DFT results

Compound	Symmetry	System	Method	Remark	Result	experiment
Ti4Co4Si7	I4/mmm	-	DFT (r2SCAN)	-	mass per unit volume 5.50 g cm⁻³; E_compound − E_competing phases -42 meV/atom; cohesive energy (E_coh) 5.39 eV per atom; total density of states (TDOS) at EF 0.42 per eV per atom	-
SrSc2F8	I-42m	temperature: 300	PET-MAD, anharmonic (SCPH), on a structure that the potential relaxed and DFT didn't	-	MLIP-based SCPH lowest static phonon frequency of the superlattice at 300 K 25 cm⁻¹; static-limit frequency of the lowest-lying mode that doubles the unit cell, from SCPH at 300 K with a machine-learned force field 25 cm⁻¹; anharmonicity measure σ including zero-point motion at 300 K from SCPH with a machine-learned potential 0.28; SCPH phonon free energy at 300 K using a machine learning interatomic potential 10.3 meV/atom; lowest temperature of dynamical stability from SCPH with an MLIP 0.0 K; lattice anharmonicity σ at 300 K (SCPH with a machine-learned force field, zero-point effects omitted) 0.27	-
β-magnesium sulfate	-	-	r2SCAN+rVV10	-	mass per unit volume 2.98 g cm⁻³; E_compound − E_competing phases 8 meV/atom; cohesive energy (E_coh) 4.88 eV per atom	MgSO4 (phase not stated): density = 2.96 g/cm³, cohesive energy = 4.668 eV per atom (from formation enthalpy)
Fe5Ga2Si	C2/m	-	DFT (r2SCAN)	-	mass per unit volume 7.51 g cm⁻³; E_compound − E_competing phases 105 meV/atom; cohesive energy (E_coh) 4.27 eV per atom; total density of states (TDOS) at EF 0.49 per eV per atom	-
Sc4In2O9	P-3	-	DFT (r2SCAN)	-	G 75 GPa; E 197 GPa	-
erbium manganite (ErMnO3)	Pnma	-	DFT (r2SCAN)	4f moments left out	maximum local magnetic moment 3.23 μB; Js 0.00 T; E(lowest non-FM order) − E(FM) -6 meV per magnetic atom	-
GdFeAl4(010) surface	P2_1/m	-	DFT (r2SCAN)	-	electron work function 3.6 eV	-
Co9FeO20	P-1	-	derived from the RPA on the spins' coupling (on r2SCAN+U's orbitals)	-	RPA energy of the ferromagnetic state relative to the most stable antiparallel order 71 meV per magnetic atom	-
ZnCoFe4O8	R3m	-	hybrid DFT (HSE06)	-	calculated smallest direct gap 2.33 eV; mass per unit volume 5.31 g cm⁻³; E_compound − E_competing phases 7 meV/atom	-
Ca2Pd2Ge	Fdd2	-	DFT (r2SCAN)	-	heat of formation -0.8 eV per atom	-
V8Mn2Fe	C2/m	-	DFT (r2SCAN)	-	G 69 GPa; E 175 GPa	-
HoTiO3Cl	C2/m	-	r2SCAN+rVV10	-	heat of formation -3.4 eV per atom	-